With HSE06 hybrid DFT, we obtain for interstitial Co in zinc-blende SiGe (F-43m) (an ordered alloy, in its lowest form at each charge) (remark: the spin is unsure; not checked against measurements) a relaxation volume ΔV_rel of the 0 charge state of 5.3 Å^3, a strain derivative of the formation energy in charge state 0 under tensile biaxial strain in the (001) plane of -37 meV/% and a slope of defect formation energy vs. axial tensile strain, uniaxial stress in the [110] direction, q = 0 of -18 meV/%.
Calculations on the point defect Naᵢ in zinc-blende BN (in the lowest form on its migration path) with DFT (PBEsol) (remark: not checked against measurements) yield a relaxation volume at charge +1, Fermi level at the top of the valence band of 13.3 Å^3 and a relaxation volume of the defect with charge +1, electron chemical potential at the CBM of 13.8 Å^3.
With HSE06 hybrid DFT, we obtain for the point defect F_O in rhombohedral AlLaO₃ (in its lowest form at each charge) (remark: rough, as the host's stress is far from linear; not checked against measurements) a relaxation volume at charge +1, Fermi level at the top of the valence band of 1.1 Å^3, a relaxation volume of the defect with charge +1, electron chemical potential at the CBM of -0.4 Å^3, a formation energy shift per percent of tensile biaxial (001) strain, q = +1, at E_F = E_V of -20 meV/%, a minimum ∂E_form/∂ε over orientations, uniaxial tension along [100] with lateral relaxation, charge state +1, Fermi level at E_v of -11 meV/% and a max. dE_f/dε over orientations (uniaxial stress ∥ [100], tensile ε > 0, q = +1, E_F = E_VBM) of -1 meV/%.
With HSE06 hybrid DFT, we obtain for a nearest-neighbor V_Ga–Sc_Ga pair in β-Ga₂O₃ (in the lowest form on its migration path) (remark: depends on the cell's size; a rival form or path lies close; not checked against measurements) a relaxation volume at charge -3, Fermi level at the top of the valence band of 9.1 Å^3 and a relaxation volume of the defect with charge -3, electron chemical potential at the CBM of -13.1 Å^3.
Calculations on the point defect Naᵢ in diamond cubic Si (in the lowest form on its migration path) with HSE06 hybrid DFT (remark: the same calculation in r2SCAN missed its lab check) yield a relaxation volume at charge +1, Fermi level at the top of the valence band of 14.5 Å^3 and a relaxation volume of the defect with charge +1, electron chemical potential at the CBM of 11.7 Å^3.
Calculations on the point defect Si_Ta in body-centered cubic Ta with r2SCAN meta-GGA (remark: the same calculation in PBEsol missed its lab check) yield an Ω_rel of -5.0 Å^3, a strain derivative of the formation energy under tensile biaxial strain in the (110) plane of 60 meV/% and a formation energy change per unit tensile strain under [100] uniaxial stress of 16 meV/%.
With DFT (PBEsol), we obtain for the point defect In_Ni in B31 NiSi (remark: not checked against measurements) an Ω_rel of 14.5 Å^3, a strain derivative of the formation energy under tensile biaxial strain in the (001) plane of -234 meV/% and a formation energy change per unit tensile strain under [100] uniaxial stress of -44 meV/%.
With r2SCAN meta-GGA, we obtain for vanadium at the In position in cubic In₂O₃ (in its lowest form at each charge) (remark: not checked against measurements) a relaxation volume at charge +1, Fermi level at the top of the valence band of -8.5 Å^3 and a relaxation volume of the defect with charge +1, electron chemical potential at the CBM of -3.1 Å^3.
With DFT (PBEsol), we obtain for the point defect Heᵢ in B1 TiC (in the lowest form on its migration path) (remark: not checked against measurements) an Ω_rel of 5.9 Å^3.
Calculations on Au on Ag's site at the intrinsic stacking fault on (111) in cubic Ag (Fm3̄m, no. 225) with r2SCAN (VASP) yield a relaxation volume far from the fault of 0.8 Å^3.
Calculations on a nearest-neighbor Cuᵢ–B_Si pair in alpha-quartz SiO₂ (in its lowest form at each charge) with HSE06 hybrid DFT (remark: not checked against measurements) yield a relaxation volume at charge +1, Fermi level at the top of the valence band of -11.2 Å^3 and a relaxation volume of the defect with charge +1, electron chemical potential at the CBM of 5.6 Å^3.
With DFT (PBEsol), we obtain for interstitial N in 4H-SiC (P63mc) (in the lowest form on its migration path) (remark: a rival form or path lies close; not checked against measurements) a relaxation volume ΔV_rel of the 0 charge state of 11.2 Å^3.
Calculations on the point defect B_As in zinc-blende GaAs (in its lowest form at each charge) with HSE06 hybrid DFT yield a relaxation volume at charge -2, Fermi level at the top of the valence band of -17.8 Å^3, a relaxation volume of the defect with charge -2, electron chemical potential at the CBM of -55.3 Å^3, a formation energy shift per percent of tensile biaxial (001) strain, q = -2, at E_F = E_V of 92 meV/% and a strain derivative of the defect formation energy under uniaxial tension along [110], charge state -2, Fermi level at the VBM of 45 meV/%.
With r2SCAN meta-GGA, we obtain for Cl trapped at a vacancy of Al in NiAl (Pm-3m) (Cl next to 8 Ni and 5 Al) (remark: rough, from a coarse k-mesh) an Ω_rel of 6.7 Å^3.
Calculations on Cr on Cu's site in Cu (Fm-3m) with r2SCAN meta-GGA yield a ΔV_rel, 216-site supercell of 4.0 Å^3, a distance from the point-defect atom to the closest copper atom of 2.57 Å, a Bader charge on the Cr point-defect atom of 0.75 e and an on-site magnetic moment of the Cr point defect, component along the net moment of the supercell of 3.39 μB.
Calculations on migration of the S interstitial in cubic Ru-Al compound RuAl (Pm3̄m, no. 221) (at the highest saddle for diffusion in three dimensions, S next to 4 Ru and 3 Al, host Ru displaced off the lattice sites) with r2SCAN meta-GGA (remark: rough, from a coarse k-mesh) yield an Ω_rel of 21.7 Å^3.
With DFT (PBEsol), we obtain for the point defect Mnᵢ in o-HfO₂ (Pca2₁, no. 29) (in the lowest form on its migration path) (remark: a rival form or path lies close; not checked against measurements) a relaxation volume ΔV_rel of the 0 charge state of 9.3 Å^3.
Calculations on the point defect V_O in monoclinic ZrO₂ (in its lowest form at each charge) with r2SCAN meta-GGA (remark: not checked against measurements) yield a relaxation volume at charge +1, Fermi level at the top of the valence band of -1.6 Å^3 and a relaxation volume of the defect with charge +1, electron chemical potential at the CBM of -1.5 Å^3.
Calculations on a nearest-neighbor Hᵢ–Ge_Si pair in β-Si₃N₄ (in its lowest form at each charge) with DD-r2SCAN (remark: not checked against measurements) yield a relaxation volume at charge -1, Fermi level at the top of the valence band of 5.7 Å^3, a relaxation volume of the defect with charge -1, electron chemical potential at the CBM of 3.5 Å^3, a formation energy shift per percent of tensile biaxial (001) strain, q = -1, at E_F = E_V of -250 meV/%, a minimum ∂E_form/∂ε over orientations, uniaxial tension along [100] with lateral relaxation, charge state -1, Fermi level at E_v of -163 meV/% and a max. dE_f/dε over orientations (uniaxial stress ∥ [100], tensile ε > 0, q = -1, E_F = E_VBM) of 8 meV/%.
With DFT (PBEsol), we obtain for a nearest-neighbor V_O–C_O pair in wurtzite BeO (in the lowest form on its migration path) (remark: a rival form or path lies close; not checked against measurements) a relaxation volume ΔV_rel of the 0 charge state of 9.3 Å^3.
With r2SCAN meta-GGA, we obtain for N on O's site next to Si on Hf's site in HfZrO4 (Pc) (an ordered alloy, in its lowest form at each charge) (remark: not checked against measurements) a relaxation volume at charge +3, Fermi level at the top of the valence band of -1.5 Å^3, a relaxation volume of the defect with charge +3, electron chemical potential at the CBM of 4.8 Å^3, a formation energy shift per percent of tensile biaxial (001) strain, q = +3, at E_F = E_V of -55 meV/% and a strain derivative of the defect formation energy under uniaxial tension along [100], charge state +3, Fermi level at the VBM of -25 meV/%.
Calculations on the point defect Cuᵢ in anatase (TiO₂) (in the lowest form on its migration path) with r2SCAN meta-GGA (remark: not checked against measurements) yield a relaxation volume at charge +2, Fermi level at the top of the valence band of 7.7 Å^3 and a relaxation volume of the defect with charge +2, electron chemical potential at the CBM of 6.6 Å^3.
Calculations on a nearest-neighbor W_In–Li_Zn pair in monoclinic indium gallium zinc oxide InGaZnO₄ (P2/m, no. 10) (with its cations ordered, in its lowest form at each charge) with DD-r2SCAN (remark: not checked against measurements) yield a relaxation volume at charge +2, Fermi level at the top of the valence band of 3.6 Å^3, a relaxation volume of the defect with charge +2, electron chemical potential at the CBM of 10.9 Å^3, a formation energy shift per percent of tensile biaxial (001) strain, q = +2, at E_F = E_V of 195 meV/% and a strain derivative of the defect formation energy under uniaxial tension along [100], charge state +2, Fermi level at the VBM of -15 meV/%.
With r2SCAN meta-GGA, we obtain for the point defect V_Mo in cubic molybdenum silicide Mo₃Si (Pm3̄n, no. 223) a ΔV_rel, 128-site supercell of -6.0 Å^3.